First-principles data

Calculations on Ti3NiO [Cmcm] with DFT-r2SCAN yield a g(EF) of 0.72 per eV per atom.
With DFT-r2SCAN, we obtain for Fe3Pd6Pt [P21/m] a g(EF) of 0.54 per eV per atom.
With DFT-r2SCAN, we obtain for FePt3Ga [C2/c] a total magnetic moment per atom of 0.78 Bohr magnetons per atom.
Calculations on NiRhTaO6 [P42nm] with r2SCAN+U yield a maximum sphere-projected spin moment of 1.61 μ_B and an E(best non-AM order) − E(best AM order) of -42 meV per magnetic atom.
Calculations on TaMnRhGa [F-43m] with DFT-r2SCAN yield a computed Eg (direct) of 0.39 eV and a computed Eg^SOC of 0.15 eV.
With DFT-r2SCAN, we obtain for La2Co2In [Immm] (remark: With all its spins parallel, the crystal lies 0.81 meV per spin above this order in r2SCAN, which is far less than in the model. So its spins don't follow the model, and none of these values can be relied on) an avg. spin mag. moment per Co (own + induced) of 0.87 μ_B.
Calculations on Na3Ca2WO6 [C2/m] with r2SCAN+U yield a total magnetic moment per atom of 0.00 Bohr magnetons per atom.
Calculations on Ca4Al5 [P63/mmc] with DFT-r2SCAN yield a g(EF) of 0.49 per eV per atom.
Calculations on C22H16N2O [P1] with r2SCAN+rVV10 yield a B/G of 2.28, a vl of 3.73 km/s, a speed of sound (transverse waves) of 1.96 km/s, a Debye sound velocity vD of 2.19 km/s, a Debye temperature θD of 310 K and a κL,min of 0.96 W/(m·K).
Calculations on Sc4IrGa12 [Im-3m] with DFT-r2SCAN yield an E_form of -0.56 eV/atom.
Calculations on Ag2SbAsSe4 [Imma] with DFT-r2SCAN yield a Re(ε) at 633 nm of 26 and a dielectric loss factor ε″ at 633 nm wavelength of 46.
With DFT-r2SCAN, we obtain for Mg3Ag12In [P4/mmm] a maximum ρλ over the transport axes of 11.9 ×10⁻¹⁶ Ω m².